one P atom on free-standing monolayer 1H-WSe2 with two Se vacancies, one in each face and as close as they can be / r2SCAN+rVV10 (remark: bonds of the sheet break open; only between two bound sites, not for getting free; leaving the opening costs more) / zero-point correction to the barrier to pass through the sheet from where it lands -0.01 eV